* ordered Sn0.5Ge0.5 in R-3m, no. 166, neutral O interstitial defect (O_i), 28 atoms/cell: revPBE density of states within about 0.4 eV of the Fermi energy 0.050 states/eV per atom
* Al2Ga2PAs2Sb in P2, no. 3: PBEsol hole effective mass m_h* harmonically averaged over directions 0.141 m_0, polycrystalline shear modulus in the Voigt-Reuss-Hill approximation 38.99 GPa, aggregate Young's modulus Y (VRH) 98.24 GPa, highest Γ-point phonon frequency of the simulation cell 388.7 cm-1, Poisson's ratio ν_H in the Hill approximation 0.260, hardness (Vickers, empirical estimate) 5.888 GPa